DFT-HSE06 predicts that V_O near the m-HfO2(001)/a-SiO2 interface (2.2 Å into the amorphous SiO2 from interface 1, total charge 0, reaction: Si-Si + H2 → Si-H + H-Si) (remark: one path at one site in one model; an end point may not be fully relaxed; may include a change elsewhere in the stack; not checked against measurements) has an energy of the initial state relative to the neutral site alone and H2 in the gas of 0.02 eV.

DFT-HSE06 gives a regular Si-O bond near the interface of SiO2 on GaN(1-100) (1.3 Å into the amorphous SiO2 from interface 1, total charge 0, reaction: Si-O + H2 → Si-H + H-O) (remark: one path at one site in one model; not checked against measurements) an energy of the initial state relative to the neutral site alone and H2 in the gas of 0.26 eV, an energy of the transition state relative to the neutral site alone and H2 in the gas of 3.12 eV and an energy of the final state relative to the neutral site alone and H2 in the gas of 1.71 eV.

DFT-r2SCAN predicts that missing O atom near the interface of amorphous SiO2 with amorphous InGaZnO4, atomistic model 2 (2.3 Å into the amorphous InGaZnO4 from interface 1, total charge 0, reaction: the O vacancy + H2 → 2 H on its cations) (remark: one path at one site in one model; not checked against measurements) has an energy of the initial state relative to the neutral site alone and H2 in the gas of 0.34 eV, an energy of the transition state relative to the neutral site alone and H2 in the gas of 1.20 eV and an energy of the final state relative to the neutral site alone and H2 in the gas of -0.43 eV.

HISS gives vacant O site near the boundary between non-crystalline Al2O3 and non-crystalline InGaZnO4 (0.4 Å into the amorphous Al2O3 from interface 2, total charge 0, reaction: the O vacancy + H2 → 2 H on its cations) (remark: one path at one site in one model; the H2 is bound to the site; the start is hardly a minimum; not checked against measurements) an energy of the initial state relative to the neutral site alone and H2 in the gas of 1.36 eV.

DFT-HSE06 gives a regular Al-O bond near the interface of Al2O3 on Ga-terminated GaAs(001) (1.2 Å into the amorphous Al2O3 from interface 1, the upper cation-terminated (001) face of GaAs against Al2O3, total charge 0, reaction: Al-O + H2 → Al-H + H-O) (remark: one path at one site in one model; not checked against measurements) an energy of the initial state relative to the neutral site alone and H2 in the gas of 0.66 eV, an energy of the transition state relative to the neutral site alone and H2 in the gas of 1.34 eV and an energy of the final state relative to the neutral site alone and H2 in the gas of 1.11 eV.

r2SCAN+rVV10 predicts that V_O near the SiO2/Si0.5Ge0.5(001) interface, Si0.5Ge0.5 strained to Si (0.9 Å into the Si0.5Ge0.5 from interface 1, total charge 0, reaction: Si-Si + H2 → Si-H + H-Si) (remark: one path at one site in one model; the reactants have a lower arrangement; not checked against measurements) has an energy of the initial state relative to the neutral site alone and H2 in the gas of 0.09 eV.

r2SCAN+rVV10 predicts that an O vacancy near the interface of SiO2 on the polar faces of 4H-SiC (5.2 Å into the amorphous SiO2 from interface 1, the Si face, (0001), of 4H-SiC against SiO2, total charge 0, reaction: Si-Si + H2 → Si-H + H-Si) (remark: one path at one site in one model; not checked against measurements) has an energy of the initial state relative to the neutral site alone and H2 in the gas of -0.03 eV, an energy of the transition state relative to the neutral site alone and H2 in the gas of 1.98 eV and an energy of the final state relative to the neutral site alone and H2 in the gas of -1.27 eV.

r2SCAN+rVV10 gives vacant O site near the boundary between non-crystalline HfO2 and non-crystalline Al2O3 (1.9 Å into the amorphous HfO2 from interface 1, total charge 0, reaction: the O vacancy + H2 → 2 H on its cations) (remark: one path at one site in one model; not checked against measurements) an energy of the initial state relative to the neutral site alone and H2 in the gas of -0.01 eV, an energy of the transition state relative to the neutral site alone and H2 in the gas of 0.10 eV and an energy of the final state relative to the neutral site alone and H2 in the gas of -1.29 eV.

r2SCAN+rVV10 gives ordinary Al–O bond in the vicinity of the interface of amorphous ZrO2 on amorphous Al2O3 (1.0 Å into the amorphous Al2O3 from interface 1, total charge 0, reaction: Al-O + H2 → Al-H + H-O) (remark: one path at one site in one model; not checked against measurements) an energy of the initial state relative to the neutral site alone and H2 in the gas of 1.68 eV, an energy of the transition state relative to the neutral site alone and H2 in the gas of 2.01 eV and an energy of the final state relative to the neutral site alone and H2 in the gas of 1.75 eV.

RPBE gives an S vacancy near the interface of amorphous SiO2 on monolayer MoS2 (1.5 Å into the monolayer MoS2 from interface 1, total charge 0, reaction: the S vacancy + H2 → 2 H on its cations) (remark: one path at one site in one model; not checked against measurements) an energy of the initial state relative to the neutral site alone and H2 in the gas of 0.09 eV, an energy of the transition state relative to the neutral site alone and H2 in the gas of 1.03 eV and an energy of the final state relative to the neutral site alone and H2 in the gas of 0.22 eV.

r2SCAN+rVV10 gives ordinary In–O bond in the vicinity of the interface of amorphous HfO2 on amorphous In3GaZn2O8 (2.3 Å into the amorphous In3GaZn2O8 from interface 1, total charge 0, reaction: In-O + H2 → In-H + H-O) (remark: one path at one site in one model; the bonds that change differ from those named; not checked against measurements) an energy of the initial state relative to the neutral site alone and H2 in the gas of 0.30 eV, an energy of the transition state relative to the neutral site alone and H2 in the gas of 1.38 eV and an energy of the final state relative to the neutral site alone and H2 in the gas of 0.98 eV.

DFT-r2SCAN predicts that an O vacancy near the interface of amorphous Al2O3 on amorphous In3GaZn2O8 (1.7 Å into the amorphous In3GaZn2O8 from interface 2, total charge 0, reaction: the O vacancy + H2 → 2 H on its cations) (remark: one path at one site in one model; an end point may not be fully relaxed; not checked against measurements) has an energy of the initial state relative to the neutral site alone and H2 in the gas of 0.51 eV, an energy of the transition state relative to the neutral site alone and H2 in the gas of 1.62 eV and an energy of the final state relative to the neutral site alone and H2 in the gas of 0.48 eV.

HISS predicts that a regular Si-O bond near the interface of SiO2 on the polar faces of Al0.25Ga0.75N (1.6 Å into the amorphous SiO2 from interface 1, the metal face, (0001), of Al0.25Ga0.75N against SiO2, total charge 0, reaction: Si-O + H2 → Si-H + H-O) (remark: one path at one site in one model; may include a change elsewhere in the stack; not checked against measurements) has an energy of the initial state relative to the neutral site alone and H2 in the gas of -0.11 eV, an energy of the transition state relative to the neutral site alone and H2 in the gas of 1.13 eV and an energy of the final state relative to the neutral site alone and H2 in the gas of -0.50 eV.

r2SCAN+rVV10 predicts that an O vacancy near the interface of amorphous HfO2 on amorphous InGaZnO4 (0.5 Å into the amorphous InGaZnO4 from interface 2, total charge 0, reaction: the O vacancy + H2 → 2 H on its cations) (remark: one path at one site in one model; the H2 is bound to the site; the start is hardly a minimum; the reactants have a lower arrangement; not checked against measurements) has an energy of the initial state relative to the neutral site alone and H2 in the gas of 1.04 eV.

HISS predicts that an O vacancy near the interface of SiO2 on relaxed Si0.25Ge0.75(001) (0.1 Å into the Si0.25Ge0.75 from interface 1, total charge 0, reaction: Si-Si + H2 → Si-H + H-Si) (remark: one path at one site in one model; the reactants have a lower arrangement; not checked against measurements) has an energy of the initial state relative to the neutral site alone and H2 in the gas of 0.71 eV.

r2SCAN+rVV10 gives a V_O centre in the near-interface region of Al2O3 on cation-terminated In0.5Ga0.5As(001) (0.1 Å into the In0.5Ga0.5As from interface 1, the upper cation-terminated (001) face of In0.5Ga0.5As against Al2O3, total charge 0, reaction: the O vacancy + H2 → 2 H on its cations) (remark: one path at one site in one model; an end point may not be fully relaxed; not checked against measurements) an energy of the initial state relative to the neutral site alone and H2 in the gas of -0.10 eV and an energy of the transition state relative to the neutral site alone and H2 in the gas of 1.88 eV.

RPBE gives ordinary In–O bond in the vicinity of the interface of amorphous HfO2 on amorphous In2O3 (1.1 Å into the amorphous In2O3 from interface 2, total charge 0, reaction: In-O + H2 → In-H + H-O) (remark: one path at one site in one model; an end point may not be fully relaxed; not checked against measurements) an energy of the initial state relative to the neutral site alone and H2 in the gas of 1.20 eV, an energy of the transition state relative to the neutral site alone and H2 in the gas of 1.53 eV and an energy of the final state relative to the neutral site alone and H2 in the gas of 0.97 eV.

DFT-HSE06 predicts that a regular Ga-O bond near the interface of Al2O3 on GaN(0001) (0.1 Å into the amorphous Al2O3 from interface 1, the Ga face, (0001), of GaN against Al2O3, total charge 0, reaction: Ga-O + H2 → Ga-H + H-O) (remark: one path at one site in one model; not checked against measurements) has an energy of the initial state relative to the neutral site alone and H2 in the gas of 0.93 eV, an energy of the transition state relative to the neutral site alone and H2 in the gas of 1.76 eV and an energy of the final state relative to the neutral site alone and H2 in the gas of 1.41 eV.

DFT-HSE06 gives ordinary Al–O bond in the vicinity of the interface of amorphous Al2O3 on amorphous InGa3Zn2O8 (1.9 Å into the amorphous Al2O3 from interface 1, total charge 0, reaction: Al-O + H2 → Al-H + H-O) (remark: one path at one site in one model; not checked against measurements) an energy of the initial state relative to the neutral site alone and H2 in the gas of 1.71 eV, an energy of the transition state relative to the neutral site alone and H2 in the gas of 2.55 eV and an energy of the final state relative to the neutral site alone and H2 in the gas of 2.43 eV.

DFT-r2SCAN predicts that a regular Si-O bond near the interface of orthorhombic Hf0.5Zr0.5O2(100) on amorphous SiO2 (0.6 Å into the amorphous SiO2 from interface 1, total charge 0, reaction: Si-O + H2 → Si-H + H-O) (remark: one path at one site in one model; may include a change elsewhere in the stack; not checked against measurements) has an energy of the initial state relative to the neutral site alone and H2 in the gas of -0.06 eV, an energy of the transition state relative to the neutral site alone and H2 in the gas of 2.69 eV and an energy of the final state relative to the neutral site alone and H2 in the gas of 2.11 eV.

DFT-r2SCAN gives an O vacancy near the a-Al2O3/c-In2O3(001) (bixbyite) interface (1.1 Å into the amorphous Al2O3 from interface 2, total charge 0, reaction: the O vacancy + H2 → 2 H on its cations) (remark: one path at one site in one model; an end point may not be fully relaxed; may include a change elsewhere in the stack; not checked against measurements) an energy of the initial state relative to the neutral site alone and H2 in the gas of 0.67 eV and an energy of the final state relative to the neutral site alone and H2 in the gas of -0.59 eV.

DFT-r2SCAN gives an O vacancy near the interface of amorphous HfO2 on amorphous InGa3Zn2O8 (0.7 Å into the amorphous InGa3Zn2O8 from interface 1, total charge 0, reaction: the O vacancy + H2 → 2 H on its cations) (remark: one path at one site in one model; an end point may not be fully relaxed; not checked against measurements) an energy of the initial state relative to the neutral site alone and H2 in the gas of 0.30 eV.

DFT-r2SCAN predicts that vacant O site near the junction of Si4O5N2 with the (001) surface of Si (0.8 Å into the amorphous Si4O5N2 from interface 1, total charge 0, reaction: among the atoms of Si-Si + H2, a step that breaks H-H and forms Si-H and Si-H) (remark: one path at one site in one model; not checked against measurements) has an energy of the initial state relative to the neutral site alone and H2 in the gas of 0.39 eV and an energy of the final state relative to the neutral site alone and H2 in the gas of -1.68 eV.

DFT-HSE06 gives ordinary Al–O bond in the vicinity of the interface of amorphous Al2O3 on amorphous SiO2 (0.6 Å into the amorphous Al2O3 from interface 1, total charge 0, reaction: Al-O + H2 → Al-H + H-O) (remark: one path at one site in one model; not checked against measurements) an energy of the initial state relative to the neutral site alone and H2 in the gas of 0.25 eV, an energy of the transition state relative to the neutral site alone and H2 in the gas of 2.16 eV and an energy of the final state relative to the neutral site alone and H2 in the gas of 1.42 eV.

DFT-HSE06 predicts that an O monovacancy close to the am-Al2O3/beta-Ga2O3(-201) heterointerface (1.1 Å into the β-Ga2O3 from interface 1, total charge 0, reaction: the O vacancy + H2 → 2 H on its cations) (remark: one path at one site in one model; not checked against measurements) has an energy of the initial state relative to the neutral site alone and H2 in the gas of 2.46 eV, an energy of the transition state relative to the neutral site alone and H2 in the gas of 2.71 eV and an energy of the final state relative to the neutral site alone and H2 in the gas of 1.47 eV.